Computed values

Compound	Symmetry	System	Theory	Remark	Theoretical Eg [eV]
trigonal HfO4Sn	P-3m1, trigonal	-1% biaxial strain in the (0001) plane	HSE06@PBE	-	3.86
rhombohedral BiCsF6	R-3, rhombohedral	+1.8% shear strain between [1-100] and [0001]	HSE06@PBE	-	5.07
Mo2SSe2Te	P3m1	-	PBE0@PBE	-	1.77
trigonal Mg2STe	P3m1, trigonal	+1% biaxial strain in the (0001) plane	DFT (PBE)	-	1.71
monoclinic In2Sb2SeTe5	Cm, monoclinic	-	PBE+D3(BJ)	-	0.00
Cd2SeTe	P-6m2	at 6 GPa	DFT (r2SCAN)	-	0.00
Sn2Cd2Se3Te	Pmmm	+1.5% biaxial strain in the (001) plane	DFT (PBE)	-	0.00
V2WMoS8	P-6m2	+2% uniaxial strain along [1-100]	DFT (PBE)	-	0.00
tetragonal NbSe5Ta	I4mm, tetragonal	-	revPBE	-	0.00
Zr2SSeTe2	P3m1	-	MS2	doubtful: so small a gap may close between the k-points	0.10
monoclinic Br3Li6N	C2/m, monoclinic	-	HSE06@PBE	-	3.43
monoclinic Ba2LaNbO6	C2/m, monoclinic	+1% biaxial strain in the (100) plane	DFT (PBEsol)	-	2.95